DFT results

formula	symmetry	method	result
La3Au3AsP2H3	R3	SCAN	electron effective mass 0.49 m_e
Ba6MgAg	I4/mmm	r²SCAN	density of states within about 0.2 eV of the Fermi level 1.204 states/eV per atom; shear modulus (Hill average) 7.26 GPa; Young's modulus (Hill average) 17.99 GPa; elastic constant C11 20.04 GPa; elastic constant C12 8.49 GPa; elastic constant C13 6.84 GPa